DFT (r2SCAN) gives Be$_{2}$PbK$_{2}$F$_{8}$ (space group R$\bar{3}$m, no. 166) a mass per unit volume of 4.38 g/cm^3, a decomposition energy (negative if stable) of -11 meV atom⁻¹ and a cohesive energy of 4.67 eV/atom. Experiment gives it a density of 4.29 g/cm³ (palmierite type, X-ray diffraction).
DFT (r2SCAN) predicts that cation-ordered rock-salt lithium orthoniobate has a mass per unit volume of 3.99 g/cm^3, a decomposition energy (negative if stable) of -35 meV atom⁻¹ and a cohesive energy of 5.44 eV/atom.
DFT (r2SCAN) gives KAsO3 (space group P-1) a calculated VBM–CBM gap of 4.17 eV.
DFT (r2SCAN) predicts that Co$_{23}$Zr$_{6}$ (space group Fm$\bar{3}$m, no. 225) has a largest atom-resolved magnetic moment of 2.15 μB, a magnetic polarization J of 1.02 T, a magnitude of the spin polarisation P at the Fermi energy of 23 % and a min(E$_{non}$-FM) − E$_{FM}$ of 54 meV per magnetic atom.